According to DFT-PBEsol, a (100) thin film of WIr₃ (~9 Å slab cut parallel to the {0001} planes of the hexagonal parent structure) has a lattice constant a of 4.789 Å, a lattice constant b of 5.501 Å, a mean distance to the nearest neighbour of 2.617 Å and a height between the outermost atoms of 6.534 Å.
At the DFT-HSE06 level, Rb4K4Ag4AsP3 (Cm) shows a mean distance from P to its 2 nearest neighbours of 2.452 Å and a mean distance from As to its 2 nearest neighbours of 2.544 Å.
According to DFT-r2SCAN, phosphorus at the tellurium position (PTe) (site 1 of 4) in Cd₅Hg₃Se₄Te₄ (Pm, no. 6) (1 out of 8) has a lattice constant a of 7.341 Å, a lattice constant b of 4.410 Å, a lattice constant c of 15.55 Å, a mean distance from the doped site to its 4 nearest neighbours of 2.515 Å and a change in volume per atom of -2.251 %.
According to r2SCAN+D4, a neutral cesium monovacancy (VCs) (site 2 of 2) in Cs₃Li₂Br₅ (Imm2, no. 44) (30-atom simulation cell) (remark: doubtful: the moment doesn't fit the electron count, so bands are partly filled on this k-mesh) has a net spin moment of the cell of 0.667 μB and a largest spin moment on one atom of 0.112 μB.
At the DFT-HSE06 level, a (100)-oriented TiNi₅Cu₂ surface (I4/mmm, no. 139) (film thickness 5.4 Å) (remark: doubtful: it includes the strain energy of another functional's geometry) shows a surface energy of 2.15 J/m².
At the r2SCAN+SOC level, a neutral Sr vacancy (site 2 of 2) in Sr8AsP5 (I-4) (28-atom cell, from the pure elements) (remark: doubtful: it includes the strain energy of another functional's geometry) shows a defect formation energy of 4.29 eV.
According to DFT-HSE06, Co₂Ge₃ (C2/c, no. 15) has a computed band gap of 0.00 eV.
According to BEEF-vdW, a (100)-oriented Fe₂Pd₃Ni surface (C2/m, no. 12) (film thickness 11.8 Å) has a work function of 4.51 eV.